1. hexagonal Hf3NiRh2Al3 [P-62m, hexagonal]: r²SCAN electrons per atom (filled shells, Hf 5d) 3.0, band centre from the Fermi level (filled shells, Hf 5d) -2.66 eV, electrons per atom (filled shells, Ni 3d) 8.9, band centre from the Fermi level (filled shells, Ni 3d) -2.31 eV, electrons per atom (filled shells, Rh 4d) 8.3, band centre from the Fermi level (filled shells, Rh 4d) -3.18 eV
2. rhombohedral Nb2WTe4Se2 [R3m, rhombohedral]: r2SCAN+rVV10 electrons per atom (filled shells, Te 5p) 4.1, band centre from the Fermi level (filled shells, Te 5p) -2.75 eV, electrons per atom (filled shells, Se 4p) 4.3, band centre from the Fermi level (filled shells, Se 4p) -3.91 eV
3. NaTi2SbO6 [P4mm]: r²SCAN electrons per atom (filled shells, O 2p) 4.9, band centre from the valence band top (filled shells, O 2p) -3.24 eV
4. K3TlTh2Se6 [C2/m]: r2SCAN+rVV10 electrons per atom (filled shells, K 3p) 6.0, band centre from the valence band top (filled shells, K 3p) -13.78 eV, electrons per atom (filled shells, Tl 6s) 1.9, band centre from the valence band top (filled shells, Tl 6s) -4.02 eV, electrons per atom (filled shells, Tl 6p) 1.0, electrons per atom (filled shells, Th 6d) 2.3
5. monoclinic K2Pd(SCN)4 [P21/c, monoclinic]: r²SCAN electrons per atom (filled shells, K 3p) 6.0, band centre from the valence band top (filled shells, K 3p) -12.26 eV, electrons per atom (filled shells, Pd 4d) 9.0, band centre from the valence band top (filled shells, Pd 4d) -1.87 eV, electrons per atom (filled shells, C 2p) 2.1, band centre from the valence band top (filled shells, C 2p) -4.15 eV
6. tetragonal Ba2ScO3F [P4/nmm, tetragonal]: r²SCAN electrons per atom (filled shells, Ba 5p) 5.9, band centre from the valence band top (filled shells, Ba 5p) -10.81 eV, electrons per atom (filled shells, Sc 3d) 1.3, band centre from the valence band top (filled shells, Sc 3d) -1.82 eV, electrons per atom (filled shells, O 2p) 5.2, band centre from the valence band top (filled shells, O 2p) -1.27 eV
7. cubic NiRhCuAl [F-43m, cubic]: r²SCAN electrons per atom (filled shells, Al 3p) 2.3, band centre from the Fermi level (filled shells, Al 3p) -3.83 eV
8. cubic Sc2Ir6C [Fm-3m, cubic]: r²SCAN electrons per atom (filled shells, Sc 3d) 1.9, band centre from the Fermi level (filled shells, Sc 3d) -2.89 eV, electrons per atom (filled shells, Ir 5d) 7.8, band centre from the Fermi level (filled shells, Ir 5d) -3.29 eV, electrons per atom (filled shells, C 2p) 3.3, band centre from the Fermi level (filled shells, C 2p) -7.01 eV
9. rhombohedral Mn6Ru6Ga3Ge [R-3m, rhombohedral]: r²SCAN electrons per atom (filled shells, Ga 4p) 2.5, band centre from the Fermi level (filled shells, Ga 4p) -3.79 eV, electrons per atom (filled shells, Ge 4s) 1.3, band centre from the Fermi level (filled shells, Ge 4s) -9.87 eV, electrons per atom (filled shells, Ge 4p) 2.8, band centre from the Fermi level (filled shells, Ge 4p) -4.52 eV
10. monoclinic K2LaBiS4 [P2/m, monoclinic]: r2SCAN+rVV10 electrons per atom (filled shells, K 3p) 6.0, band centre from the valence band top (filled shells, K 3p) -12.78 eV, electrons per atom (filled shells, La 5d) 1.7, electrons per atom (filled shells, La 4f) 0.2, band centre from the valence band top (filled shells, La 4f) -0.87 eV, electrons per atom (filled shells, Bi 6s) 2.0
11. tetragonal TiTaMn2Ir2Al2 [P-4m2, tetragonal]: r²SCAN electrons per atom (filled shells, Ti 3d) 2.9, band centre from the Fermi level (filled shells, Ti 3d) -2.68 eV, electrons per atom (filled shells, Ta 5d) 3.9, band centre from the Fermi level (filled shells, Ta 5d) -3.55 eV, electrons per atom (filled shells, Mn 3d) 6.0, band centre from the Fermi level (filled shells, Mn 3d) -1.53 eV
12. monoclinic La2Ru [C2/m, monoclinic]: r2SCAN+rVV10 electrons per atom (filled shells, La 5d) 2.2, band centre from the Fermi level (filled shells, La 5d) -1.70 eV, electrons per atom (filled shells, La 4f) 0.2, band centre from the Fermi level (filled shells, La 4f) -1.69 eV, electrons per atom (filled shells, Ru 4d) 7.3, band centre from the Fermi level (filled shells, Ru 4d) -2.11 eV
13. monoclinic Zr3ZnGa3 [C2/m, monoclinic]: r²SCAN electrons per atom (filled shells, Zr 4d) 3.1, band centre from the Fermi level (filled shells, Zr 4d) -1.61 eV, electrons per atom (filled shells, Zn 3d) 9.9, band centre from the Fermi level (filled shells, Zn 3d) -7.56 eV, electrons per atom (filled shells, Ga 4s) 1.1, band centre from the Fermi level (filled shells, Ga 4s) -6.76 eV
14. triclinic C15H12N10O2 [P-1, triclinic]: r2SCAN+rVV10 electrons per atom (filled shells, N 2p) 3.3, band centre from the valence band top (filled shells, N 2p) -4.07 eV
15. La2ZnGa3 [Fmmm]: r²SCAN electrons per atom (filled shells, La 5d) 2.1, band centre from the Fermi level (filled shells, La 5d) -1.66 eV, electrons per atom (filled shells, La 4f) 0.1, band centre from the Fermi level (filled shells, La 4f) -1.26 eV, electrons per atom (filled shells, Zn 3d) 9.9, band centre from the Fermi level (filled shells, Zn 3d) -7.20 eV
16. monoclinic MnGa2Br8 [C2/m, monoclinic]: r2SCAN+U+rVV10 electrons per atom (filled shells, Mn 3d) 5.2, band centre from the valence band top (filled shells, Mn 3d) -3.16 eV, electrons per atom (filled shells, Ga 4s) 1.0, band centre from the valence band top (filled shells, Ga 4s) -7.31 eV, electrons per atom (filled shells, Ga 4p) 1.6, electrons per atom (filled shells, Br 4p) 5.3
17. triclinic Ta5Mo2 [P-1, triclinic]: r²SCAN electrons per atom (filled shells, Ta 5d) 4.0, band centre from the Fermi level (filled shells, Ta 5d) -1.91 eV, electrons per atom (filled shells, Mo 4d) 5.3, band centre from the Fermi level (filled shells, Mo 4d) -2.09 eV
18. tetragonal Ta2VGa2 [P4/mbm, tetragonal]: r²SCAN electrons per atom (filled shells, Ta 5d) 4.1, band centre from the Fermi level (filled shells, Ta 5d) -2.14 eV, electrons per atom (filled shells, V 3d) 3.8, band centre from the Fermi level (filled shells, V 3d) -1.23 eV, electrons per atom (filled shells, Ga 4s) 1.0, band centre from the Fermi level (filled shells, Ga 4s) -7.44 eV
19. trigonal Cs3K2YF9 [P-3m1, trigonal]: r²SCAN electrons per atom (filled shells, F 2p) 5.7, band centre from the Fermi level (filled shells, F 2p) -0.86 eV
20. tetragonal Zn2SiTe4 [I-42m, tetragonal]: r2SCAN+rVV10 electrons per atom (filled shells, Zn 3d) 10, band centre from the valence band top (filled shells, Zn 3d) -6.82 eV, electrons per atom (filled shells, Si 3p) 2.5, electrons per atom (filled shells, Te 5s) 1.8, band centre from the valence band top (filled shells, Te 5s) -10.87 eV, electrons per atom (filled shells, Te 5p) 4.6
21. Cd2ScTaO6 [P21/c]: r²SCAN electrons per atom (filled shells, Cd 4d) 10, band centre from the valence band top (filled shells, Cd 4d) -6.34 eV, electrons per atom (filled shells, Sc 3d) 1.2, band centre from the valence band top (filled shells, Sc 3d) -2.63 eV, electrons per atom (filled shells, Ta 5d) 2.4, band centre from the valence band top (filled shells, Ta 5d) -3.52 eV
22. orthorhombic SrFe2Si2 [Fddd, orthorhombic]: r²SCAN electrons per atom (filled shells, Fe 3d) 7.0, band centre from the Fermi level (filled shells, Fe 3d) -2.19 eV, electrons per atom (filled shells, Si 3p) 3.3, band centre from the Fermi level (filled shells, Si 3p) -2.89 eV
23. monoclinic Ti6Ni5Rh [C2/m, monoclinic]: r²SCAN electrons per atom (filled shells, Ti 3d) 2.9, band centre from the Fermi level (filled shells, Ti 3d) -2.22 eV, electrons per atom (filled shells, Ni 3d) 8.8, band centre from the Fermi level (filled shells, Ni 3d) -2.49 eV, electrons per atom (filled shells, Rh 4d) 8.3, band centre from the Fermi level (filled shells, Rh 4d) -3.55 eV
24. SrAlTaO5 [C2/c]: r²SCAN electrons per atom (filled shells, Al 3p) 0.7, band centre from the valence band top (filled shells, Al 3p) -3.00 eV, electrons per atom (filled shells, Ta 5d) 2.3, band centre from the valence band top (filled shells, Ta 5d) -3.51 eV, electrons per atom (filled shells, O 2p) 5.1, band centre from the valence band top (filled shells, O 2p) -2.00 eV
25. tetragonal W2CrMn5B2 [P4/mbm, tetragonal]: r²SCAN electrons per atom (filled shells, B 2p) 2.8, band centre from the Fermi level (filled shells, B 2p) -4.21 eV
26. tetragonal SrPtGe2Si [I4mm, tetragonal]: r²SCAN electrons per atom (filled shells, Pt 5d) 9.0, band centre from the Fermi level (filled shells, Pt 5d) -4.15 eV, electrons per atom (filled shells, Ge 4s) 1.6, band centre from the Fermi level (filled shells, Ge 4s) -8.46 eV, electrons per atom (filled shells, Ge 4p) 2.8, band centre from the Fermi level (filled shells, Ge 4p) -3.65 eV
27. hexagonal YScPt4Ga2 [P-6m2, hexagonal]: r²SCAN electrons per atom (filled shells, Y 4d) 2.0, band centre from the Fermi level (filled shells, Y 4d) -2.87 eV, electrons per atom (filled shells, Sc 3d) 1.7, band centre from the Fermi level (filled shells, Sc 3d) -2.62 eV, electrons per atom (filled shells, Pt 5d) 9.0, band centre from the Fermi level (filled shells, Pt 5d) -3.52 eV
28. orthorhombic LaAg5Ga2 [Immm, orthorhombic]: r²SCAN electrons per atom (filled shells, La 5d) 2.1, band centre from the Fermi level (filled shells, La 5d) -2.11 eV, electrons per atom (filled shells, La 4f) 0.1, band centre from the Fermi level (filled shells, La 4f) -1.56 eV, electrons per atom (filled shells, Ag 4d) 9.8, band centre from the Fermi level (filled shells, Ag 4d) -4.97 eV
29. orthorhombic FePd3 [Pmmn, orthorhombic]: r²SCAN electrons per atom (filled shells, Fe 3d) 6.3, band centre from the Fermi level (filled shells, Fe 3d) -3.88 eV, electrons per atom (filled shells, Pd 4d) 9.4, band centre from the Fermi level (filled shells, Pd 4d) -2.91 eV
30. tetragonal Ag4Au4In [I4/mmm, tetragonal]: r²SCAN electrons per atom (filled shells, Ag 4d) 9.9, band centre from the Fermi level (filled shells, Ag 4d) -4.74 eV, electrons per atom (filled shells, Au 5d) 9.7, band centre from the Fermi level (filled shells, Au 5d) -4.51 eV, electrons per atom (filled shells, In 5s) 1.4, band centre from the Fermi level (filled shells, In 5s) -5.98 eV
31. orthorhombic Sc2GaBi [Cmcm, orthorhombic]: r²SCAN electrons per atom (filled shells, Sc 3d) 1.8, band centre from the Fermi level (filled shells, Sc 3d) -1.77 eV, electrons per atom (filled shells, Ga 4s) 1.2, band centre from the Fermi level (filled shells, Ga 4s) -6.39 eV, electrons per atom (filled shells, Ga 4p) 2.6, band centre from the Fermi level (filled shells, Ga 4p) -2.21 eV
32. triclinic C28H22Cl2N4O8Re2 [P-1, triclinic]: r2SCAN+rVV10 electrons per atom (filled shells, N 2p) 3.4, band centre from the valence band top (filled shells, N 2p) -5.07 eV, electrons per atom (filled shells, H 1s) 0.7, band centre from the valence band top (filled shells, H 1s) -5.83 eV, electrons per atom (filled shells, Re 5d) 5.7, band centre from the valence band top (filled shells, Re 5d) -2.27 eV